Computed values

- 3C-silicon carbide in F4̄3m, #216, Ru on the Si site, neutral, defect concentration 1 × 10²⁰ cm⁻³: PBEsol (partly with r2SCAN force constants) + T-matrix and Boltzmann transport (remark: the same calculation in r2SCAN missed its lab check; from a small supercell, whose images affect the defect strongly) mean phonon-defect scattering rate (2 THz) 0.92 ns⁻¹, mean phonon-defect scattering rate (3 THz) 14 ns⁻¹, mean phonon-defect scattering rate (4 THz) 530 ns⁻¹, mean phonon-defect scattering rate (6 THz) 63 ns⁻¹, mean phonon-defect scattering rate (8 THz) 78 ns⁻¹, mean phonon-defect scattering rate (12 THz) 84 ns⁻¹
- zinc-blende InP in F-43m, Nb on In's site, charge +2, no free-carrier scattering, 1e20 defects/cm³: r2SCAN + T-matrix and Boltzmann transport (remark: this method missed its lab check on dopants that give free carriers; the defect's scattering is probably a little low) mean phonon-defect scattering rate (0.5 THz) 0.065 ns⁻¹, mean phonon-defect scattering rate (1 THz) 1.8 ns⁻¹, mean phonon-defect scattering rate (1.5 THz) 21 ns⁻¹, mean phonon-defect scattering rate (2 THz) 53 ns⁻¹, mean phonon-defect scattering rate (3 THz) 87 ns⁻¹